Calculated properties

According to r2SCAN, O_N (site 3 of 4) in AlN6Sc5 [P2/m, No. 10] (1-in-12 replacement) has an energy of substitution of -2.9 eV.